DFT results

AM05 run on Y2Pd5PtSi (space group Cm) finished: theoretical band gap E_g = 0.00 eV
rev-vdW-DF2 run on Lu2CCl2 (space group R-3m) finished: theoretical band gap E_g = 0.87 eV
SevenNet-l3i5 (machine-learned potential) run on 2H-NbS2 (space group P63/mmc), Se substituting for S, 1 in 16 (remark: doubtful: it includes the strain energy of another functional's geometry) finished: substitution energy = 0.35 eV
DFT-PBEsol run on hcp Ru (space group P63/mmc), V substituting for Ru, 1 in 36 finished: DOS within ~0.4 eV of E_F = 0.809 states/eV per atom
HSE12s run on W2IrPt (space group P4/mmm), (110) surface, 7.7 Å film finished: DOS within ~0.2 eV of E_F = 0.492 states/eV per atom
DFT-r2SCAN run on Zn4STe3 (space group P3m1), Bi substituting for Te (site 2 of 3), 1 in 12 finished: substitution energy = 2.00 eV
r2SCAN+rVV10 run on CoCl3 (space group R-3) finished: hole effective mass (harmonic mean over directions) = 3.340 m_e
DFT-r2SCAN run on VMn2Al5 (space group I4/mmm), (100) surface, 7.6 Å film (remark: doubtful) finished: DOS within ~0.2 eV of E_F = 0.441 states/eV per atom, spin polarization ratio near the Fermi energy = -18.87 %, maximum site-projected spin moment = 3.462 μ_B
DFT-HSE06 run on AlCoY2(110) surface (space group P4/mmm), 7.2 Å thick (remark: doubtful: it includes the strain energy of another functional's geometry) finished: E_surf = 1.34 J m-2
PET-OMat-S (machine-learned potential) run on AlCu2Ag (space group Pmmn) finished: atomic volume = 13.9 Å³ per atom
DFT-r2SCAN run on Al3IrHf2 (space group P63/mmc), neutral vacant Al site (Va_Al), supercell size: 36 atoms, reference: pure elements finished: energy of formation = 2.77 eV
DFT-r2SCAN run on CoIr2W (space group Amm2), neutral Co on the Ir site (Co_Ir) (site 2 of 3), periodic cell with 32 atoms finished: DOS within ~0.4 eV of E_F = 0.514 states/eV per atom, spin polarization ratio near the Fermi energy = 10.84 %, net spin magnetic moment per cell = 10.72 μ_B, maximum site-projected spin moment = 1.504 μ_B